First-principles data

With DFT (PBEsol), we obtain for AuRb₃SeS [R3c] a conduction-band effective mass of 0.43 mₑ.
Calculations on Ca2PtAu [Amm2] with BEEF-vdW yield a density of states within about 0.2 eV of the Fermi energy of 0.373 states/eV per atom and an average vF of 6.291 10⁵ m/s.
With DFT (PBEsol), we obtain for Cu₅Ag [P4/mmm] (uniaxial [110] strain of -0.75%) a minimum optical phonon frequency ω_min at the Γ point (imaginary modes negative) of 79.79 1/cm.
With HSE06 hybrid DFT, we obtain for AuCs₄HCl₂ [P2/m] (uniaxial [010] strain of +1%) a theoretical lowest direct bandgap of 3.340 eV, a strain energy of 0.157 meV atom⁻¹ and a stress along the uniaxial loading direction (positive for tension) of 0.114 GPa.
With DFT-LDA, we obtain for GaNaGeO₄ [I-4] (remark: doubtful: it relaxed to a cell whose proportions differ from the given one's by over 8%) a cell volume per atom of 13.5 A^3/atom.
Calculations on AlGa₃N₃As [P3m1] (+3.6% shear deformation between [1-100] and [11-20]) with r²SCAN+SOC yield a density of states within about 0.2 eV of the Fermi energy of 0.095 states/eV per atom and a shearing stress (τ) of 2.652 GPa.
With MGGAC, we obtain for L12 Ni₃Pt [Pm-3m] a density of states within about 0.2 eV of the Fermi energy of 1.145 states/eV per atom, an average vF of 2.968 10⁵ m/s, a near-EF spin polarization of -72.95 % and a max. atomic spin moment ms of 0.881 μ_B.
Calculations on GeS2 [P3121] (+1.5% biaxial strain in the (0001) plane) with optB88-vdW yield a theoretical electronic band gap of 1.67 eV. Measurements on unstrained GeS2 (phase not stated) find a band gap of 3.4 eV.